Simulation summary

- Cu2CdSiSe4 in Pmn21, neutral Se vacancy, Se-rich: r2SCAN defect formation energy 2.61 eV
- orthorhombic Ti5Nb2O14 in Cmmm, neutral O-site vacancy (V_O), O-rich growth conditions: r2SCAN defect formation energy 5.55 eV
- orthorhombic BaPd2Zn3 in Cmcm, neutral Ba-site vacancy (V_Ba), Ba-rich growth conditions: r2SCAN+rVV10 defect formation energy 2.34 eV
- orthorhombic Ba3LaMn2O8 in Amm2, neutral O-site vacancy (V_O), O-rich growth conditions: r2SCAN defect formation energy 3.46 eV
- ScZr2N3 in Immm, neutral N vacancy, N-rich: r2SCAN defect formation energy 4.01 eV
- hexagonal AlHf4N3 in P63/mmc, neutral Al-site vacancy (V_Al), Al-rich growth conditions: r2SCAN defect formation energy 3.02 eV
- VIr2 in P4/mmm, neutral Ir vacancy, Ir-rich: r2SCAN defect formation energy 2.87 eV
- monoclinic Na2Cu2ThSe4 in C2/m, neutral Cu-site vacancy (V_Cu), Cu-rich growth conditions: r2SCAN defect formation energy 0.38 eV
- monoclinic Co6Al19 in C2/m, neutral Co-site vacancy (V_Co), Co-rich growth conditions: r2SCAN defect formation energy 1.92 eV
- double perovskite Ba2CoWO6, neutral O-site vacancy (V_O), O-rich growth conditions: r2SCAN defect formation energy 5.16 eV
- Pr3ErO6 in R-3, neutral O vacancy, O-rich: r2SCAN defect formation energy 6.68 eV
- tetragonal AgCd2AlSe4 in I-42m, neutral Se-site vacancy (V_Se), Se-rich growth conditions: r2SCAN+rVV10 defect formation energy 2.85 eV
- ilmenite-type magnesium metasilicate, neutral Si-site vacancy (V_Si), Si-rich growth conditions: r2SCAN defect formation energy 14.20 eV
- Zr3SnO8 in P-1, neutral O vacancy, O-rich: r2SCAN defect formation energy 4.35 eV
- trigonal Ge3TeSe2 in P3m1, neutral Ge-site vacancy (V_Ge), Ge-rich growth conditions: r2SCAN+rVV10 defect formation energy -0.16 eV
- orthorhombic BaAu2In2 in Pnma, neutral Au-site vacancy (V_Au), Au-rich growth conditions: r2SCAN defect formation energy 1.03 eV
- trigonal InSiS3 in P-31m, neutral S-site vacancy (V_S), S-rich growth conditions: r2SCAN+rVV10 defect formation energy 2.84 eV
- tetragonal Ba2HfTiO6 in P4mm, neutral Hf-site vacancy (V_Hf), Hf-rich growth conditions: r2SCAN defect formation energy 15.46 eV
- monoclinic Mn2VSbO6 in P21/c, neutral Mn-site vacancy (v_Mn), Mn-rich growth conditions: r2SCAN+U defect formation energy 3.33 eV
- scheelite-type calcium molybdate in I41/a, neutral O-site vacancy (V_O), O-rich growth conditions: HSE06 defect formation energy 5.01 eV
- η-Hf3N2 in R-3m, neutral N vacancy, N-rich: r2SCAN defect formation energy 4.05 eV
- tetragonal ZnBeSe2 in I-42d, neutral Zn-site vacancy (V_Zn), Zn-rich growth conditions: r2SCAN+rVV10 defect formation energy 3.84 eV
- MgCoP4O12 in C2/c, neutral O vacancy, O-rich: r2SCAN+U defect formation energy 4.30 eV
- ZnTe in F-43m, neutral Zn vacancy, Zn-rich: r2SCAN defect formation energy 2.61 eV
- Cu2Te3 in C2/m, neutral Cu vacancy, Cu-rich: r2SCAN+rVV10 defect formation energy 0.15 eV
- G-phase Zr6Co7Al16, neutral Co-site vacancy (V_Co), Co-rich growth conditions: r2SCAN defect formation energy 1.57 eV
- tetragonal Zn2SiSe4 in I-4, neutral Zn-site vacancy (V_Zn), Zn-rich growth conditions: r2SCAN+rVV10 defect formation energy 3.01 eV
- Heusler Ru2MnSi in Fm-3m, neutral Mn vacancy, Mn-rich: r2SCAN defect formation energy 1.81 eV
- Ba2Sn in Pnma, neutral Ba vacancy, Ba-rich: r2SCAN+rVV10 defect formation energy 2.16 eV
- orthorhombic CsSbTeO6 in Imma, neutral O-site vacancy (V_O), O-rich growth conditions: HSE06 defect formation energy 2.55 eV
- tetragonal Fe2Pt3Al in P4/mmm, neutral Al-site vacancy (V_Al), Al-rich growth conditions: r2SCAN defect formation energy 1.49 eV
- AlTaO4 in C2/m, neutral O vacancy, O-rich: r2SCAN defect formation energy 6.43 eV